formula & space group & system & theory & calculated E$_{g}$ (direct) [eV] & lab value \\
\hline
tetragonal Al$_{4}$AsSb$_{3}$ & I$\bar{4}$2m & - & revPBE & 1.139 & - \\
Sc2InN3 & I4/mmm & +1.5% uniaxial strain along [110] & HSEsol & 1.584 & - \\
tetragonal TlNaI$_{2}$ & P4/mmm & cell parameters taken from TlInI$_{2}$ & DFT-HSE06 & 3.281 & - \\
cubic calcium hydride (CaH$_{2}$) & Fm$\bar{3}$m & - & TASK & 4.398 & - \\
hexagonal ScGaO$_{3}$ & P6$_{3}$/mmc & - & DFT-HSE06 & 4.832 & - \\
wurtzite LiF & P63mc & +2% biaxial strain in the (0001) plane, other dimensions held & WC & 7.352 & unstrained LiF (rock salt, Fm-3m): band gap 13.7 eV (mostly low-temperature values) \\
tetragonal Al2GaInN4 & P-42m & - & r²SCAN+rVV10 & 2.366 & - \\
trigonal W$_{2}$Se$_{3}$Te & P3m1 & at p = 8 GPa & PBE0@PBE & 2.450 & - \\